- near-interface regular In–O bond, a-HfO$_2$ on a-InGaZn$_4$O$_7$, 0.7 Å into the amorphous InGaZn4O7 from interface 2, total charge 0, reaction: among the atoms of In-O + H2O, a step that breaks Zn-O, O-Hf, Hf-O, Hf-O and O-H and forms In-O, Zn-O, Hf-O and O-H: DFT (r2SCAN) (remark: one path at one site in one model; not checked against measurements) formation energy of the initial state from the neutral site and gas-phase H$_2$O -0.43 eV, formation energy of the final state from the neutral site and gas-phase H$_2$O -0.41 eV